First-principles data

Calculations on Sb2AgTe4 in P3m1 with LDA yield a density of states within about 0.2 eV of the Fermi level of 0.477 states/eV per atom.
With r²SCAN, we obtain for AuScMg in P6̄2m, No. 189 a density of states within about 0.2 eV of the Fermi level of 0.844 states/eV per atom.
With revTPSS, we obtain for GaAgZr in P6₃/mmc, No. 194 (same cell size and shape as ZrCuGa) a density of states within about 0.2 eV of the Fermi level of 0.731 states/eV per atom.
With AM05, we obtain for CuCd₅ in P4/mmm, No. 123 a density of states within about 0.2 eV of the Fermi level of 0.344 states/eV per atom.
With HSE12, we obtain for delta-Ni₂Al₃ (+1.5% [11̄00]/[0001] shear strain) a density of states within about 0.2 eV of the Fermi level of 0.186 states/eV per atom.
Calculations on LaC₂ in Fm3̄m, No. 225 with r2SCAN-L yield a density of states within about 0.2 eV of the Fermi level of 0.921 states/eV per atom and a mean Fermi velocity of 4.896 10⁵ m/s.
Calculations on Co₃RhZr₄ in P4/mmm, No. 123 with PBEsol+SOC yield a density of states within about 0.2 eV of the Fermi level of 1.079 states/eV per atom.
Calculations on Au₄B in R3̄m, No. 166 ((0001)-plane biaxial strain: -2.4%) with LDA yield a density of states within about 0.2 eV of the Fermi level of 0.364 states/eV per atom.
Calculations on TaHfBa₂O₆ in P4/mmm, No. 123 with HSE yield a density of states within about 0.2 eV of the Fermi level of 0.201 states/eV per atom.
With r2SCAN+SOC, we obtain for PtPd2Au in P4/mmm a density of states within about 0.2 eV of the Fermi level of 1.270 states/eV per atom and a mean Fermi velocity of 2.729 10⁵ m/s.
With OFR2, we obtain for GaZnCo₂Ir₂Ti₂ in P4̄m2, No. 115 a density of states within about 0.2 eV of the Fermi level of 0.358 states/eV per atom, a spin polarisation near the Fermi level of 82.23 % and a largest spin moment on one atom of 0.761 μB.
With GGA-PBEsol, we obtain for Sc₄AsTe₂Se in I4/mmm, No. 139 a density of states within about 0.2 eV of the Fermi level of 0.488 states/eV per atom.
With rev-vdW-DF2, we obtain for BiGaN in R3̄m, No. 166 a density of states within about 0.2 eV of the Fermi level of 0.225 states/eV per atom.
With LDA, we obtain for W₂NbSe₄Te₂ in P3m1, No. 156 a density of states within about 0.2 eV of the Fermi level of 0.499 states/eV per atom.
With TASK, we obtain for Ge₂Te₃ in P3̄1m, No. 162 (uniaxially strained by +1% along [0001]) a density of states within about 0.2 eV of the Fermi level of 0.325 states/eV per atom.
With GGA-PBEsol, we obtain for Ni₃CoFe₄ in P4mm, No. 99 (remark: doubtful) a density of states within about 0.2 eV of the Fermi level of 1.021 states/eV per atom and a spin polarisation near the Fermi level of -41.27 %.
With HSE, we obtain for VPt5Ag2 in I4/mmm a density of states within about 0.2 eV of the Fermi level of 0.640 states/eV per atom.
With mTASK, we obtain for Ti₂CSn in Ama2, No. 40 a density of states within about 0.2 eV of the Fermi level of 0.680 states/eV per atom.
With GW (G₀W₀@PBE), we obtain for L12 Pd₃Ti ((111)-plane biaxial strain: -3%) a density of states within about 0.2 eV of the Fermi level of 0.272 states/eV per atom and a mean Fermi velocity of 3.121 10⁵ m/s.
Calculations on Mo2SSe3 in Pm (on the lattice of Hf2SSe3) with rev-vdW-DF2 yield a density of states within about 0.2 eV of the Fermi level of 0.545 states/eV per atom.
Calculations on CrPd2Ag in P4/mmm (at 16 GPa) with r²SCAN yield a density of states within about 0.2 eV of the Fermi level of 0.605 states/eV per atom, a mean Fermi velocity of 4.282 10⁵ m/s, a spin polarisation near the Fermi level of 61.06 % and a largest spin moment on one atom of 3.544 μB.
With r²SCAN, we obtain for TiCo2RuSi5 in P3m1 a density of states within about 0.2 eV of the Fermi level of 0.419 states/eV per atom.
Calculations on SnNiCa in P4/nmm, No. 129 (uniaxial strain ∥ [001]: +2%, transverse dimensions constant) with TPSS yield a density of states within about 0.2 eV of the Fermi level of 0.723 states/eV per atom.
Calculations on Pb₃Si in Pmma, No. 51 with r²SCAN yield a density of states within about 0.2 eV of the Fermi level of 0.232 states/eV per atom.
With revTPSS, we obtain for CoSc₂Mg in P4/mmm, No. 123 (remark: doubtful: the cell isn't fully relaxed) a density of states within about 0.2 eV of the Fermi level of 0.584 states/eV per atom, a mean Fermi velocity of 3.695 10⁵ m/s, a spin polarisation near the Fermi level of 25.32 % and a largest spin moment on one atom of 0.930 μB.
With GGA-PBEsol, we obtain for CeCoNiAs2 in P4/nmm (-1.2% uniaxial strain along [110]) a density of states within about 0.2 eV of the Fermi level of 0.812 states/eV per atom, an energy relative to the unstrained cell of 1.089 meV/atom and a uniaxial stress, positive in tension of -1.771 GPa.
With MS2, we obtain for L12 InPt₃ (uniaxially strained by +1.6% along [110]) a density of states within about 0.2 eV of the Fermi level of 0.723 states/eV per atom, a mean Fermi velocity of 4.028 10⁵ m/s, an energy relative to the unstrained cell of 2.740 meV/atom and a uniaxial stress, positive in tension of 3.180 GPa.
With r²SCAN, we obtain for ordered InSn₀.₅Ge₀.₅S₂ in P2/m, No. 10 a density of states within about 0.2 eV of the Fermi level of 0.388 states/eV per atom.
Calculations on Mo₂TaC₂ in R3̄m, No. 166 with GGA-PBEsol yield a density of states within about 0.2 eV of the Fermi level of 0.472 states/eV per atom, a shear modulus (Hill average) of 131.1 GPa, a Young's modulus (Hill average) of 344.0 GPa, an elastic constant C11 of 550.8 GPa, an elastic constant C12 of 178.5 GPa and an elastic constant C13 of 195.1 GPa.
Calculations on BiZnSbO in P4/nmm (on the lattice of YZnSbO) with WC yield a density of states within about 0.2 eV of the Fermi level of 0.161 states/eV per atom.
Calculations on Ni₂CoSi₆ in I4/mmm, No. 139 with MS2 yield a density of states within about 0.2 eV of the Fermi level of 0.140 states/eV per atom.
Calculations on SnInIrCa in Cmc2₁, No. 36 (under 2 GPa) with HSE yield a density of states within about 0.2 eV of the Fermi level of 0.372 states/eV per atom.